Computed values

With r²SCAN, we obtain for Sr3RuSe6 in R-3c a crystal density of 5.449 g/cm^3, a mean nearest-neighbour (NN) spacing of 2.681 angstrom, an a-axis length of 12.17 angstrom, a unit-cell edge length c of 11.94 angstrom and a mean distance between the Se site and its first-shell neighbors of 2.524 angstrom. Calculations on BiPO4 in I41/a with HSE06 yield a crystal density of 7.187 g/cm^3, a mean nearest-neighbour (NN) spacing of 1.690 angstrom, an a-axis length of 4.902 angstrom, a unit-cell edge length c of 11.69 angstrom and a P-site bond length averaged over the 4 nearest neighbours of 1.542 angstrom. As measured, BiPO4 (P21/m) has a density of 6.323 g/cm³. With r²SCAN, we obtain for cubic antiperovskite Ca3GeO in Pm-3m (+2% biaxial strain in the (001) plane) a crystal density of 3.202 g/cm^3, a mean nearest-neighbour (NN) spacing of 2.570 angstrom, a shortest center-to-vertex distance in the O coordination polyhedron of 2.341 angstrom, a maximum distance from O to its first-shell neighbors of 2.405 angstrom and an ε_zz (z normal to the (001) plane) of -0.709 %. Calculations on monoclinic AuKRbP in #11 with HSE06 yield a crystal density of 4.845 g/cm^3, a mean nearest-neighbour (NN) spacing of 2.902 angstrom, an a-axis length of 6.210 angstrom, a lattice constant b of 6.366 angstrom, a unit-cell edge length c of 6.391 angstrom and a conventional unit cell angle β of 107.0 °. Calculations on tetragonal Al₄CN₂S in #121 with HSE06 yield a crystal density of 2.977 g/cm^3, a mean nearest-neighbour (NN) spacing of 1.972 angstrom, an a-axis length of 4.681 angstrom, a unit-cell edge length c of 9.165 angstrom and a S-site bond length averaged over the 4 nearest neighbours of 2.264 angstrom. With r²SCAN, we obtain for tetragonal Ba₂MgWO₆ (barium magnesium tungstate) in #123 (P4/mmm order with 33% unlike pairs) a crystal density of 7.035 g/cm^3 and a mean nearest-neighbour (NN) spacing of 2.100 angstrom. With rev-vdW-DF2, we obtain for B1 magnesium monoxide a crystal density of 3.558 g/cm^3, a mean nearest-neighbour (NN) spacing of 2.111 angstrom, an a-axis length of 4.222 angstrom and a Mg-site bond length averaged over the 2 nearest neighbours of 2.111 angstrom. Experiment gives it a density of 3.58 g/cm³ (magnesia) and a = 4.211 Å (periclase, powder, from nitrate calcined at 700 C, 90 nm crystallites). With r²SCAN, we obtain for orthorhombic V₅C₆ in #65 a crystal density of 5.775 g/cm^3, a mean nearest-neighbour (NN) spacing of 1.939 angstrom, an a-axis length of 3.483 angstrom, a lattice constant b of 19.50 angstrom, a unit-cell edge length c of 2.767 angstrom and a mean distance between the C site and its first-shell neighbors of 1.961 angstrom. With HSE06, we obtain for MgSnBr6 in P312 a crystal density of 4.533 g/cm^3, a mean nearest-neighbour (NN) spacing of 2.645 angstrom, an a-axis length of 6.582 angstrom, a unit-cell edge length c of 6.078 angstrom and a Br-site bond length averaged over the 2 nearest neighbours of 2.678 angstrom. Calculations on triclinic MnGe₂F₆ in #2 with rev-vdW-DF2 yield a crystal density of 3.519 g/cm^3, a mean nearest-neighbour (NN) spacing of 1.921 angstrom, an a-axis length of 5.109 angstrom, a lattice constant b of 5.138 angstrom, a unit-cell edge length c of 6.148 angstrom and a Mn-site bond length averaged over the 4 nearest neighbours of 2.116 angstrom. With r²SCAN, we obtain for trigonal Ni₃Co₅Fe₂ in #156 a crystal density of 8.890 g/cm^3, a mean nearest-neighbour (NN) spacing of 2.469 angstrom, an a-axis length of 2.478 angstrom, a unit-cell edge length c of 20.46 angstrom and a Fe-site bond length averaged over the 12 nearest neighbours of 2.508 angstrom. Calculations on rock-salt stannous selenide with GGA-PBEsol yield a crystal density of 6.237 g/cm^3, a mean nearest-neighbour (NN) spacing of 2.974 angstrom, an a-axis length of 5.949 angstrom and a minimum Sn–neighbor distance d_min of 2.974 angstrom. In experiments on it, a = 6.02 Å (cF8). In experiments on SnSe (orthorhombic, Pnma), the density is 6.18 g/cm³. With r²SCAN, we obtain for As2Sb2Se3Te3 in Pm a crystal density of 6.013 g/cm^3, a mean nearest-neighbour (NN) spacing of 2.678 angstrom, an a-axis length of 7.562 angstrom, a lattice constant b of 4.078 angstrom, a unit-cell edge length c of 9.552 angstrom and a conventional unit cell angle β of 108.2 °. With GGA-PBEsol, we obtain for rhombohedral Zn₃CaSe₃Te in #160 a crystal density of 4.704 g/cm^3, a mean nearest-neighbour (NN) spacing of 2.497 angstrom, an a-axis length of 4.166 angstrom, a unit-cell edge length c of 42.32 angstrom and a Ca-site bond length averaged over the 4 nearest neighbours of 2.812 angstrom. Calculations on TaRe2S3Se3 in Cm with rev-vdW-DF2 yield a crystal density of 8.400 g/cm^3, a mean nearest-neighbour (NN) spacing of 2.444 angstrom, an a-axis length of 12.83 angstrom, a lattice constant b of 3.234 angstrom, a unit-cell edge length c of 9.827 angstrom and a conventional unit cell angle β of 120.8 °. Calculations on Mo3AlC2 in P63/mmc with r²SCAN yield a crystal density of 7.548 g/cm^3, a mean nearest-neighbour (NN) spacing of 2.227 angstrom, an a-axis length of 3.051 angstrom, a unit-cell edge length c of 18.50 angstrom and an Al-site bond length averaged over the 12 nearest neighbours of 2.934 angstrom. With r²SCAN, we obtain for tetragonal Ga₂Sc₃In₂N₇ in #107 a crystal density of 6.289 g/cm^3, a mean nearest-neighbour (NN) spacing of 2.177 angstrom, an a-axis length of 3.185 angstrom, a unit-cell edge length c of 31.34 angstrom and a mean distance between the In site and its first-shell neighbors of 2.278 angstrom. With r²SCAN, we obtain for rhombohedral ZnCuPtSr in #160 a crystal density of 7.971 g/cm^3, a mean nearest-neighbour (NN) spacing of 2.640 angstrom, an a-axis length of 4.338 angstrom, a unit-cell edge length c of 15.79 angstrom and a Pt-site bond length averaged over the 6 nearest neighbours of 2.574 angstrom. Calculations on rhombohedral GaCo₃Mn₂S₈ in #166 with GGA-PBEsol (remark: not the ground state) yield a crystal density of 4.595 g/cm^3, a mean nearest-neighbour (NN) spacing of 2.263 angstrom, an a-axis length of 6.769 angstrom, a unit-cell edge length c of 16.75 angstrom and a Co-site bond length averaged over the 6 nearest neighbours of 2.250 angstrom. Calculations on rhombohedral InBN₂ in #160 with HSE06 yield a crystal density of 6.112 g/cm^3, a mean nearest-neighbour (NN) spacing of 1.699 angstrom, an a-axis length of 3.062 angstrom, a unit-cell edge length c of 15.42 angstrom and an In-site bond length averaged over the 4 nearest neighbours of 2.069 angstrom. Calculations on stishovite (SiO2) in P42/mnm with r²SCAN yield a crystal density of 4.266 g/cm^3, a mean nearest-neighbour (NN) spacing of 1.762 angstrom, an a-axis length of 4.183 angstrom, a unit-cell edge length c of 2.673 angstrom and a Si-site bond length averaged over the 6 nearest neighbours of 1.778 angstrom. Experimentally, it has a density of 4.29 g/cm³ (stishovite, from X-ray cell) and a = 4.18 Å (stishovite, 296 K, X-ray diffraction). Calculations on trigonal Zn₅HgSe₄Te₂ in #157 with HSE06 yield a crystal density of 5.848 g/cm^3, a mean nearest-neighbour (NN) spacing of 2.516 angstrom, an a-axis length of 7.239 angstrom, a unit-cell edge length c of 6.874 angstrom and a Hg-site bond length averaged over the 4 nearest neighbours of 2.689 angstrom. With r²SCAN, we obtain for HfIrNi in Cmcm a crystal density of 15.24 g/cm^3, a mean nearest-neighbour (NN) spacing of 2.593 angstrom, an a-axis length of 4.179 angstrom, a lattice constant b of 8.967 angstrom, a unit-cell edge length c of 4.993 angstrom and a Ni-site bond length averaged over the 12 nearest neighbours of 2.782 angstrom. With r²SCAN, we obtain for orthorhombic SnCdCu₂O₄ in #44 (remark: not the ground state) a crystal density of 5.544 g/cm^3, a mean nearest-neighbour (NN) spacing of 1.991 angstrom, an a-axis length of 5.476 angstrom, a lattice constant b of 5.511 angstrom, a unit-cell edge length c of 8.381 angstrom and a Cu-site bond length averaged over the 4 nearest neighbours of 1.938 angstrom. Calculations on monoclinic In₃Al₅Cu₄Co₂ in #5 with GGA-PBEsol yield a crystal density of 6.711 g/cm^3, a mean nearest-neighbour (NN) spacing of 2.494 angstrom, an a-axis length of 5.961 angstrom, a lattice constant b of 11.89 angstrom, a unit-cell edge length c of 5.943 angstrom and a conventional unit cell angle β of 90.58 °. With r2SCAN+rVV10, we obtain for SnS2 in R-3m a crystal density of 4.375 g/cm^3, a mean nearest-neighbour (NN) spacing of 2.572 angstrom, an a-axis length of 3.662 angstrom, a unit-cell edge length c of 35.85 angstrom and a Sn-site bond length averaged over the 6 nearest neighbours of 2.572 angstrom. In experiments on SnS2 (P-3m1), the density is 4.5 g/cm³ (288 to 298 K). With r²SCAN, we obtain for ZrNb2Al4 in I4/mmm a crystal density of 5.213 g/cm^3, a mean nearest-neighbour (NN) spacing of 2.689 angstrom, an a-axis length of 6.732 angstrom, a unit-cell edge length c of 5.412 angstrom and a Nb-site bond length averaged over the 10 nearest neighbours of 2.771 angstrom. Calculations on B2 strontium monoselenide with HSE06 yield a crystal density of 5.039 g/cm^3, a mean nearest-neighbour (NN) spacing of 3.292 angstrom, an a-axis length of 3.801 angstrom and a Sr-site bond length averaged over the 8 nearest neighbours of 3.292 angstrom. In experiments on SrSe (Fm-3m), the density is 4.54 g/cm³. Calculations on rhombohedral GaInSc₂O₆ in #148 (R-3 order with 33% unlike pairs) with r²SCAN yield a crystal density of 4.968 g/cm^3, a mean nearest-neighbour (NN) spacing of 2.010 angstrom, an a-axis length of 5.322 angstrom and a unit-cell edge length c of 30.28 angstrom. Calculations on monoclinic Bi₃Au₃Te₅Se in #8 with r²SCAN (remark: doubtful: the cells may differ in a second way, such as a distortion that only some of them made, so their differences needn't come from the stated change) yield a crystal density of 8.595 g/cm^3. With r²SCAN, we obtain for hexagonal InZr₆Si in #187 a crystal density of 6.759 g/cm^3, a mean nearest-neighbour (NN) spacing of 3.045 angstrom, an a-axis length of 6.203 angstrom, a unit-cell edge length c of 5.090 angstrom and an In-site bond length averaged over the 12 nearest neighbours of 3.101 angstrom. Calculations on orthorhombic ordered Zr₀.₅Ti₂.₅N₄ in #65 with r²SCAN yield a crystal density of 4.879 g/cm^3, a mean nearest-neighbour (NN) spacing of 2.066 angstrom, an a-axis length of 5.943 angstrom, a lattice constant b of 8.519 angstrom, a unit-cell edge length c of 5.952 angstrom and a mean distance between the N site and its first-shell neighbors of 2.105 angstrom.